Computed values

Ca2OF2 (space group P-3m1) was studied in r²SCAN (remark: doubtful), where its mh* (harmonic average over directions) equals 2.516 m0.
TaYS4 (space group P2/m) was studied in BEEF-vdW, where its mh* (harmonic average over directions) equals 0.371 m0.